Calculated properties

compound; symmetry; method; R(450 nm) [%]; R(550 nm) [%]; R(633 nm) [%]; R(650 nm) [%]
Mo2IrPd; #25; r2SCAN; 61; 60; 59; 59
TiFeCo2; P4/mmm; r2SCAN; 56; 55; 56; 57
Y2PdSi3; Imm2; r2SCAN; 48; 45; 46; 47
MgCuGa2; #63; r2SCAN; 70; 66; 63; 63
ordered ZnIn0.5Ga0.5; #63; r2SCAN; 87; 86; 85; 85
MgPt5Si; #123; r2SCAN; 62; 59; 56; 58
Ti6TaIr5; Cmmm; r2SCAN; 52; 62; 66; 66
CaRh2Cu4; #139; r2SCAN; 53; 55; 59; 59